First-principles data

Task: estimate the HSE result for a Si atom (bonded to 4 O at 1.53 to 1.69 Å; 1.5 Å from the defect's centre; 8.0 Å into the amorphous SiO2 from the interface) at an O dangling bond (backed by one Si) (charge -1; 7.5 Å into the amorphous SiO2 from the interface) in a stack of SiO$_{2}$/Si(001) stack (structure 4) (remark: one small model of the interface).
Answer: silicon partial atomic charge (IAO scheme, ground state) 1.71 e